{"formula": "low quartz (silica)", "case": "C–P complex (CO–PSi), M_tot = 0 μ_B at q = +3, M_tot = 1 μ_B at q = +2", "xc": "HSE06", "remark": "one charge is never the lowest (negative U); the pair isn't bound at some charges; an unsure charge correction; one vibration describes it poorly; such values missed their lab check", "Huang Rhys factor (charge +3, from the geometry of charge +2)": 91, "effective phonon energy (charge +3, along the +3/+2 configuration coordinate) [meV]": 17, "Huang Rhys factor (charge +2, from the geometry of charge +3)": 53, "effective phonon energy (charge +2, along the +3/+2 configuration coordinate) [meV]": 49, "emission width at 0 K (electron capture at charge +3) [eV]": 0.52}